Simulation summary

r2SCAN predicts that Sc6GaP2Se3 (C2/m, #12) has a unscreened plasma energy of free electrons of 3.04 eV, a least unscreened plasma energy over polarisations of 2.64 eV, a lowest plasmon of 17.81 eV, a sunlight absorbed by an opaque piece of 58 %, a daylight through a 10 nm film of 47 % and a width of hyperbolic range of 0.00 eV. r2SCAN predicts that Ti3RhPtIn3 (P-6, #174) has an elastic constant (C11) of 217 GPa, an elastic constant (C12) of 104 GPa, an elastic constant (C13) of 92.7 GPa, an elastic constant (C33) of 194 GPa and an elastic constant (C44) of 66.1 GPa. r2SCAN predicts that LaClF2 (Cmcm, #63) has a nearest neighbours (La–F) of 2.44 Å and a nearest neighbours (La–Cl) of 2.92 Å. r2SCAN gives K3HgZn2F9 (P-3m1) a volume of 14.8 Å³ per atom.